We ran RPBE on Sn_Co at the Σ11 (113)[1-10] symmetric tilt grain boundary in CaF2-type CoSi$_2$ (one solute atom per 0.94 nm²) (remark: not checked against measurements) and found that its E$_{seg}$,min (from a substitutional site in bulk CoSi$_2$, negative if bound) is -0.77 eV.
We ran ωB97M-V/SMD//B3LYP-D4 on the second transition state in the aqueous cleavage of the Si-N bond of Si(OSiH3)(NH2)2-NHSiH3 (a cluster model of silicon oxynitride) by F⁻ with NH4⁺ (3 further explicit waters, etchant at 1 mol/L, its parts already together, associative path; at this point: H transfer) and found that its Wiberg bond index of the Si–N bond to the leaving group is 0.57, its IAO net charge q(Si) of the central atom is 1.78 e and its q$_{IAO}$(leaving N) is -1.05 e.
We ran LAK on r2SCAN geometries on an O atom (bonded to 4 In; 2.36 Å from the defect) at an O vacancy with one H 2.9 Å away (charge -1; as H on metal; the missing O was bonded to 2 In, 1 Ga and 1 Zn; the metals nearest to the vacant site are In at 1.4 Å, Ga at 1.7 Å, In at 2.5 Å, Zn at 2.5 Å and In at 3.6 Å) in amorphous In-Ga-Zn-O (In:Ga:Zn = 3:1:1) (remark: such values missed their lab check; a learned potential made the glass; metals trap two of the electrons, and in HSE06 such forms are almost never as stable as charge +1) and found that its ¹⁷O quadrupole coupling constant (C_Q) is 2.18 MHz.
We ran r2SCAN on Pbca-phase HfO$_2$:Sr (Sr on 3.12% of cation sites) with compensating vacancies on 1.56% and further uncompensated vacancies on 3.12% of O sites (stress-free, one quasi-random Hf31SrO61 cell) (remark: not checked against measurements) and found that its smallest pseudocubic lattice constant is 5.015 Å, its second-longest pseudocubic lattice parameter is 5.074 Å and its largest pseudocubic lattice parameter is 5.244 Å.
We ran HSE06 ΔSCF on r2SCAN geometries on an O atom (neighbours Zn at 1.97 Å (which has 4 O), Zn at 2.06 Å (5 O), In at 2.17 Å (6 O), Zn at 2.41 Å (4 O); 2.59 Å from the defect) at an O vacancy with one H 2.6 Å away (charge -1; as H on metal; the missing O was bonded to 2 In and 1 Zn; the metals nearest to the vacant site are Zn at 1.7 Å, In at 1.7 Å, In at 1.9 Å, In at 3.2 Å and Zn at 3.7 Å) in amorphous In-Zn oxide (In:Zn = 1:2) (remark: not checked against measurements; a learned potential made the glass; metals trap two of the electrons, and in HSE06 such forms are almost never as stable as charge +1; without the cell's charged background, about 0.2 eV higher per unit of positive charge) and found that its O 1s BE shift vs. mean O BE of the defect-free film is -0.73 eV.
We ran r2SCAN on HSE06 geometries on a defect pair of hafnium at the gallium position and zinc at the gallium position in β-gallium sesquioxide (charge +1, spin 1/2, on the Ga site with 4 O at a mean 1.84 Å and the Ga site with 6 O at a mean 2.00 Å, about C1 symmetry, nucleus: Hf with 6 O at 1.97 to 2.18 Å, part of the defect, 4.7 Å from the atom with the most spin) and found that its Voronoi spin population of the atom is 0.000 electrons.
We ran TASK on r2SCAN geometries on Te-doped InAlP$_2$ (P4̅m2), 6.25% Te_P, 1.4×10²¹ cm⁻³ (ordered alloy, periodic array of neutral dopants, at the undoped r2SCAN lattice, no spin-orbit coupling) (remark: not checked against measurements; the sampled k-points may miss some valleys) and found that its E$_F$ relative to the CB edge (undoped host, equal number of excess electrons, jellium countercharge) is 0.306 eV.
When gaseous SbH(iPr)2⁺ (doublet, cation of: hydridodiisopropylantimony) is calculated with ωB97X-D3(BJ), the centre-to-ligand Sb–H distance is 1.687 Å, the centre-to-ligand Sb–C distance is 2.139 Å, the carbon–antimony–carbon angle is 113 °, the smallest angle between Sb–C and Sb–H bonds at the same Sb atom is 105 ° and the largest carbon–antimony–hydrogen bond angle is 106 °.
We ran r2SCAN on HSE06 geometries on Hf on Y's site next to interstitial H in cubic Y2O3 in Ia-3 (charge +1, spin 1/2, on the Y site with 6 O at a mean 2.28 Å, about C1 symmetry, nucleus: Y with 6 O at 2.26 to 2.33 Å and 1 H at 2.41 Å, 2.41 Å from the atom with the most spin) (remark: this charge is never the stable one) and found that its Voronoi spin population of the atom is -0.005 electrons.
When the aqueous oxidation of the Ge-H bond of Ge(GeH3)(SiH3)2-H (a cluster model of SiGe) by HO2⁻ (3 further explicit waters, etchant at 1 mol/L, one-step oxidation) is calculated with ωB97M-V/C-PCM//B3LYP-D4 (remark: this method missed its lab check), the ΔG of the reactant complex vs. separated reactants (25 °C) is 28.4 kJ mol⁻¹ and the ΔG(separated reactants → product complex) at 25 °C is -324.9 kJ mol⁻¹.
When a Zn atom (bonded to 4 O at 1.95 to 1.97 Å) in amorphous InZnO_x (In/Zn = 1/3) (defect-free, quenched sample 6) is calculated with HSE06 on r2SCAN geometries (remark: such values missed their lab check; a learned potential made the glass), the zinc-67 quadrupolar coupling C_Q is 10.8 MHz.
We ran PBE0-D3(BJ)//ωB97X-D3(BJ) on the reaction of IrH(CO)₄ with HI to form IrI(CO)₄ and H₂ in the gas phase (remark: the same calculation in ωB97M-V missed its lab check on transition metals' reaction enthalpies) and found that its ΔH$_{rxn}$ at 298 K is -25.5 kJ mol⁻¹.
We ran HSE06 on Be on Ga's site next to a vacancy of N in wurtzite GaN in P63mc (in its lowest form at each charge) (remark: not checked against measurements) and found that its change in defect formation energy at -1.5% volumetric strain under hydrostatic deformation, charge state 0 is -162 meV, its change in defect formation energy at +1.5% volumetric strain under hydrostatic deformation, charge state 0 is 143 meV, its strain-induced shift in formation energy under -2% in-plane biaxial strain on (001), charge state q = 0 is -624 meV, its strain-induced shift in formation energy under +2% in-plane biaxial strain on (001), charge state q = 0 is 477 meV, its ΔE$_{form}$ (-1% strain, uniaxial stress ∥ [100], q = 0, most stable orientation) is -98 meV and its ΔE$_{form}$ (+1% strain, uniaxial stress ∥ [100], q = 0, most stable orientation) is 89 meV.
We ran ωB97M-V/SMD//B3LYP-D4 on the aqueous cleavage of the Ge-Si bond of Ge(SiH3)(OH)F-SiH3 (a cluster model of SiGe) by HF2⁻ (3 further explicit waters, etchant at 1 mol/L, associative path) (remark: this method missed its lab check) and found that its electronic energy change on forming the reactant complex from the isolated reactants is -43.8 kJ mol⁻¹, its ΔE$_{el}$ (separated reactants → INT1 adduct) is -53.8 kJ mol⁻¹, its TS2 electronic energy (Ge-Si bond breaks, vs. free reactants) is 77.4 kJ mol⁻¹, its electronic energy of IM2 (bond cleaved, new group attached to the centre) with respect to the isolated reactants is 75.1 kJ mol⁻¹, its ΔE‡ of TS3 for 2 H transfers, measured from the separated reactants is 100.6 kJ mol⁻¹ and its electronic energy ΔE of the product complex referenced to the free reactants is -94.9 kJ mol⁻¹.
We ran harmonic transition-state theory on RPBE//rev-vdW-DF2 on the reaction Ni(CH2CHCH2)(Cp)* + H* → Ni(Cp)* + CH3CHCH2* on Ni-terminated δ-Ni2Si(100) (axes b < a < c) precovered with 7.6 H per nm² (1.05 nm² cell) (remark: the layer rearranges into a higher form than its reference, and a lower one may exist; an adsorbate's ring lies on the surface, and has nearly left its metal; the barrier may be too low, as DFT didn't follow the whole path; DFT didn't follow the whole path; may be too fast, as any rise to the separated fragments isn't counted) and found that its common logarithm of the rate constant of the forward reaction in s⁻¹ per site, at 200 °C and unit coverages is 5.1, its common logarithm of the rate constant of the forward reaction in s⁻¹ per site, at 300 °C and unit coverages is 6.4 and its common logarithm of the rate constant of the forward reaction in s⁻¹ per site, at 400 °C and unit coverages is 7.4.
We ran rev-vdW-DF2 on the reaction Ti(CH$_3$)Cl* → TiCl* + CH$_3$* on Si/Ti-terminated C54-TiSi$_2$(131) (axes a < b < c) (remark: the surface itself rearranges) and found that its Ti-C separation at the saddle point for the dissociating bond is 3.85 Å, its magnitude of the imaginary frequency at the transition state in the rigid-slab approximation is 27 cm^-1, its net atomic Bader charges summed over the adsorbate in the transition state is 0.02 e and its ZPVE correction to the forward barrier height is -0.03 eV.
When a bilayer heterojunction with a ZrS$_2$ top layer and a polar CuGaP$_2$Se$_6$ bottom layer (√3×√3 on 1×1 cells, rotated by 30°, the polar layer strained to fit, the polar layer's dipole away from ZrS2, which lies on its side without the Cu) is calculated with r2SCAN+rVV10 (remark: not checked against measurements), the minus the ionisation energy measured to the vacuum above, at Γ in the supercell's folded Brillouin zone is -6.102 eV, the wavefunction weight on layer 1 from the bottom at the valence band edge E$_v$ is 100 %, the wavefunction weight on layer 2 from the bottom at the valence band edge E$_v$ is 0.00 %, the conduction-band minimum referenced to the vacuum level above the slab, at M (folded supercell BZ) is -5.293 eV, the wavefunction weight on layer 1 from the bottom at the conduction band edge E$_c$ is 2 % and the wavefunction weight on layer 2 from the bottom at the conduction band edge E$_c$ is 98 %.
We ran r2SCAN on HSE06 geometries on lithium at the aluminum position in corundum (aluminum(III) oxide) (charge -1, spin 1/2, about C1 symmetry, nucleus: Al with 6 O at 1.86 to 2.01 Å, 2.01 Å from the atom with the most spin) (remark: the isotropic part lacks core polarization) and found that its ²⁷Al isotropic hyperfine coupling constant is -10.6 MHz and its b(²⁷Al) = (A$_∥$ − A$_{iso}$)/2 is 0.66 MHz.
When a free-standing (100) slab of antipolar orthorhombic (Pbca) ZrO$_2$ with 6 cation layers (indexed on a 10.1 × 5.3 × 5.1 Å cell, with 4 H2O taken up on each face per 27 Å² cell) is calculated with r2SCAN on r2SCAN+rVV10 geometries (remark: the same calculation in r2SCAN+rVV10 missed its lab check; the bare film is only metastable), the integral adsorption energy per H$_2$O, starting from the uncovered film (negative for exothermic uptake) is -1.158 eV.
When a defect pair of a substitutional aluminum impurity and a substitutional sulfur impurity in carbon in Fd-3m (in its lowest form at each charge) is calculated with HSE06, the lowest principal value of the elastic dipole tensor for q = +1, E$_F$ = E$_{VBM}$ (positive = expansive) is 34.2 eV, the median eigenvalue of P$_{ij}$ for q = +1 and E$_F$ = E$_v$ (positive = lattice expansion) is 55.5 eV and the elastic dipole tensor, max. principal value (q = +1, E$_F$ at VBM, > 0 for expansion) is 55.5 eV.
We ran PBEsol on gallium(III) antimonide in F-43m (in shear on (111) along [1-10], other stresses relaxed) and found that its true stress in shear at 1.4% strain is 0.35 GPa, its true stress in shear at 3.5% strain is 0.90 GPa, its true stress in shear at 7% strain is 1.74 GPa, its true stress in shear at 10.5% strain is 2.49 GPa, its true stress in shear at 14% strain is 3.11 GPa and its true stress in shear at 17.5% strain is 3.51 GPa.
When vacant O site near the boundary between non-crystalline HfO$_2$ and non-crystalline SiO$_2$ (model 2) (5.3 Å into the amorphous SiO2 from interface 1, total charge 0, reaction: Si-Si + a free H atom → Si• + H-Si, or a bridge of H) is calculated with HSE06 (remark: one path at one site in one model; not checked against measurements), the barrier for the forward reaction is 0.11 eV, the activation energy of the reverse reaction is 1.79 eV and the energy change of the reaction (products minus reactants) is -1.68 eV.
We ran r2SCAN on fluorine at the tellurium position in cubic cadmium(II) telluride (charge -1, atom: F with 2 Cd at 2.21 to 2.22 Å, part of the defect) and found that its net Bader charge on F in the ground state is -0.81 e.
When interstitial O in amorphous In-Ga-Zn oxide (In:Ga:Zn = 5:1:6) (at a site where it rests at charge 0 as a peroxide ion, with O bonded to In at 2.17 Å, Zn at 2.21 Å, In at 2.55 Å, and O bonded to In at 2.13 Å, In at 2.38 Å, In at 2.41 Å) is calculated with HISS (remark: a learned potential made the glass; not checked against measurements, and a related check on crystals missed; a single hole may be bound too weakly; one site in one model; a lower form of another sort isn't counted), the (2-/-) CTL below the CBM is 1.86 eV and the (2-/-) CTL above the VBM is 1.09 eV.
We ran optB88-vdW//rev-vdW-DF2 on cyclo[CCHCH$_2$CH$_2$CHCHCH$_2$CH]* → cyclo[CCH$_2$CH$_2$CHCCHCH$_2$CH]* + H* on Pt(111) (remark: the same calculation in rev-vdW-DF2 missed its lab check) and found that its intrinsic activation energy of the surface step, from the adsorbed reactant is 0.62 eV.
When dissociation of adsorbed Al(CH$_3$CH(CH$_2$)CH$_3$)2(Cp) into Al(CH$_3$CH(CH$_2$)CH$_3$)2 and Cp, both adsorbed, on Al-terminated NiAl(100) is calculated with RPBE//rev-vdW-DF2 (remark: a bond is so stretched that an adsorbate may be little more than its pieces; an adsorbate's ring lies on the surface, and has nearly left its metal; the barrier may be far too high, as the path may not begin at the reactant's lowest pose; the path may not begin at the reactant's pose), the intrinsic activation energy of the surface step, from the adsorbed reactant is 1.06 eV.
We ran r2SCAN on an In atom (bonded to 6 O; 2.13 Å from the defect) at an O vacancy with one H 4.2 Å away (charge -1; as H on metal; the missing O was bonded to 4 Zn; the metals nearest to the vacant site are Zn at 1.5 Å, Zn at 1.7 Å, In at 2.1 Å, Zn at 2.7 Å and Zn at 3.3 Å) in amorphous In-Ga-Zn-O (In:Ga:Zn = 1:1:4) (remark: such values missed their lab check, which had only other elements; a learned potential made the glass; it may ionize in a larger cell; metals trap two of the electrons, and in HSE06 such forms are almost never as stable as charge +1) and found that its ¹¹⁵In C_Q is 287 MHz and its quadrupole asymmetry parameter η is 0.80.
We ran r2SCAN on HSE06 geometries on a defect pair of zirconium at the hafnium position and a native oxygen interstitial in monoclinic hafnium(IV) oxide (charge +1, spin 1/2, about C1 symmetry, nucleus: O with 1 O at 1.37 Å, 1 Zr at 2.18 Å and 2 Hf at 2.58 to 2.78 Å, part of the defect and with the most spin) (remark: this charge is never the stable one; in a test radical the isotropic part was over 25% off the all-electron value) and found that its ¹⁷O A$_{iso}$ is -66.7 MHz and its electron–nuclear dipolar coupling constant T for ¹⁷O (A∥ = A$_{iso}$ + 2T) is -93.4 MHz.
When an O atom (bonded to 1 In and 2 Ga; 2.98 Å from the defect) at an O vacancy with one H 2.1 Å away (charge -1; as H on metal; the missing O was bonded to 2 In, 1 Ga and 1 Zn; the metals nearest to the vacant site are In at 1.3 Å, In at 2.1 Å, Ga at 2.3 Å, Zn at 2.7 Å and Ga at 3.4 Å) in a-InGaZnO$_4$ cooled at a rate of 3 × 10¹² K/s is calculated with LAK on r2SCAN geometries (remark: such values missed their lab check; a learned potential made the glass; metals trap two of the electrons, and in HSE06 such forms are almost never as stable as charge +1), the ¹⁷O quadrupole coupling constant (C_Q) is 3.55 MHz.
When the gas-phase dissociation VCl3(OtBu) → VCl3 + OtBu is calculated with ωB97M-V//ωB97X-D3(BJ) (remark: not checked against measurements), the bond dissociation energy D_0 is 3.26 eV.
We ran r2SCAN molecular dynamics on the recoil ejection of SO from the surface of 1L MoS$_2$ + 8.6 O nm⁻² (kick along the outward normal to the group SO as a whole, which has 2 S-O bonds to the surface and whose S lies 3.25 Å below the highest atom, 1.40 nm² cell at 0 K) (remark: not checked against measurements) and found that its estimated final outward KE of escaped SO$_2$ following a recoil of 4.021 eV is 0.99 eV and its estimated final outward KE of escaped SO$_2$ following a recoil of 6.702 eV is 3.43 eV.
We ran LAK on r2SCAN geometries on SiGe (F-43m) with Mg replacing 1.56% of the Si atoms (3.7×10²⁰ cm⁻³) (ordered alloy, periodic array of neutral dopants, at the undoped r2SCAN lattice, no spin-orbit coupling) (remark: not checked against measurements; its carriers are neither clearly free nor bound; the valence band edge is ill-defined) and found that its doping-induced shift of the lowest level of the split valence band edge (minority spin) is -0.221 eV, its spectral weight of the lowest sublevel of the split VB edge for minority spin is 48 %, its ΔE on doping, 2nd-lowest split VBM level (minority spin) is 0.332 eV and its spectral weight of the second-lowest VBM-derived level (minority spin) is 50 %.